## Cs₂RbCuF₆ (cesium rubidium copper fluoride) [Fm3̄m]
DFT-r2SCAN results
lattice parameter a: 9.118 angstrom
density ρ: 4.633 g/cm3
average distance from each atom to its closest neighbor: 2.247 angstrom